{"formula": "α-cristobalite SiO2(101) with 4.9 × 10¹⁴ NH2 cm⁻²", "case": "etch step (*O)3Si(OH) + H2O(g) → (*O)2Si(OH)2 + *OH (H2O breaking the Si-O back bond), 1.63 nm² cell", "xc": "r2SCAN+rVV10", "remark": "not checked against measurements; the surface is metastable, as it has a lower form", "adsorption energy E_ads before reaction (negative = exothermic) [eV]": -0.58, "E_rxn (product minus isolated reactants) [eV]": -0.13}